Simulation summary

The (110) facet of Rb2TeSe2 in #36 (19.0 Å thin film) was studied in DFT (LDA) (remark: doubtful: it includes the strain energy of another functional's geometry), where its surface energy equals 0.3 J/m^2.
the Pd-Au-In compound Pd6Au5In in #71 was studied in DFT-HSE06 (remark: doubtful: it includes the strain energy of another functional's geometry), where its formation energy from the elements equals -0.3 eV atom⁻¹.
Within DFT-r2SCAN, a neutral palladium monovacancy (V(Pd)) in Rb2PdSSe in #44 (cell size N_atoms = 35) is found to have an avg. 1NN radial relaxation around the defect (+ outward, − inward) of 0.020 Å and a largest host-atom relaxation distance of 0.232 Å.
Li2ZnSiSeSTe2 in #1 was studied in PET-MAD-S 1.6+D3(BJ) (machine-learned potential), where its average volume per atom equals 24 Å^3/atom.